| Compound | Space group | Case | Method | Remark | Result |
|---|---|---|---|---|---|
| Hg4ZnSe4Te | Imm2 | (010) surface, 8.7 Å film | PBEsol+D3(BJ) | doubtful: it includes the strain energy of another functional's geometry | surface energy 0.5 J/m2 |
| SbSe2 | - | Vac_Sb^0 in a sheet, supercell of 48 atoms | MS0 | - | work function 5.4 eV |
| orthorhombic CuGeO3 | Pmma | sheet, 2 layers | HSE06+D3(BJ) | not the ground state | largest spin moment on one atom 0.767 μB |
| Ca2CuO3 | Immm | Mg substituting for Ca, 1 in 10 | GGA-PBEsol | - | density of states within about 0.4 eV of the Fermi level 0.128 states/eV per atom |
| Tl6SBr4 | P4/mnc | - | r²SCAN | - | lattice constant a 8.812 Å; lattice constant c 9.443 Å |
| CsRbNp2Cu2S6 | Amm2 | - | r²SCAN | doubtful: it includes the strain energy of another functional's geometry | formation energy -1.6 eV/atom |
| Al3B2P4As | Cm | - | HSE | - | shortest distance between two atoms 1.987 Å |
| Sc2GeTe4 | I-4m2 | - | r²SCAN | - | volume 29 Å³/atom |
| Mg3Y3PtCuZn | P3 | neutral Pt-on-Mg antisite, 27-atom cell, from the pure elements | r2SCAN+SOC | - | formation energy -1.3 eV |
| Sn5In7 | Pmm2 | Al_Sn (next to 6 In and 6 Sn), x_Al = 20% | HSE | doubtful | density of states within about 0.4 eV of the Fermi level 0.405 states/eV per atom |
| AgSr2(001) surface | C2/m | 22.5 Å slab | GGA-PBEsol | - | work function 2.6 eV |
| Cs2Bi2O5 | P1 | N substituting for O (site 5 of 5), 20% N | MS0 | doubtful | net spin moment of the cell 0.280 μB; largest spin moment on one atom 0.107 μB |
| Rh3Ir3Ti2 | P-6m2 | Ir_Rh^0, supercell of 24 atoms | r²SCAN | - | density of states within about 0.4 eV of the Fermi level 0.751 states/eV per atom |
| CoIr(001) surface | I4_1/amd | 5.6 Å slab | HISS | doubtful | work function 4.7 eV |
| Cu3Au-type Cu3Pd | - | Mo_Pd, x_Mo = 25% | r²SCAN | - | lattice constant a 3.684 Å; mean distance from the doped site to its 12 nearest neighbours 2.590 Å; change in volume per atom 0.996 % |
| FeCu2SiSe4 | Fmm2 | Ga_Si, 1/4 substitution | r²SCAN | - | substitution energy -0.4 eV |
| Fe3As(111) surface | Pm-3m | 6.2 Å slab | GGA-PBEsol | - | net magnetic moment 1.8 μB/atom |
| Lu2S2Te | Immm | (010) surface, 13.1 Å film | HSE | - | surface energy 0.4 J/m2 |
| Ge8S3Se4Te | Pm | neutral Se-on-S antisite (site 3 of 3), 32-atom cell, from the pure elements | LDA | doubtful: it includes the strain energy of another functional's geometry | formation energy 0.2 eV |
| Ni2PtSi4(11-20) surface | R-3m | 3.7 Å slab | r²SCAN | doubtful | density of states within about 0.2 eV of the Fermi level 0.635 states/eV per atom |
| Zn2Cd4S5Te | P3m1 | Vac_Zn^0 (next to 4 S), supercell of 36 atoms | r2SCAN+rVV10 | doubtful: the moment doesn't fit the electron count, so bands are partly filled on this k-mesh | net spin moment of the cell 1 μB; largest spin moment on one atom 0.261 μB |
| IrTaSi(110) surface | Pnma | 4.9 Å slab | GGA-PBEsol | - | density of states within about 0.2 eV of the Fermi level 0.587 states/eV per atom |
| scheelite-type TcKO4(001) surface | - | 9.4 Å slab | r²SCAN | - | mean distance to the nearest neighbour 1.888 Å; distance between the film's outermost nuclei 8.170 Å; shortest distance between two atoms 1.704 Å |
| Y2LaB6 | R-3m | - | PET-OMat-S (machine-learned potential) | - | bulk modulus 133 GPa |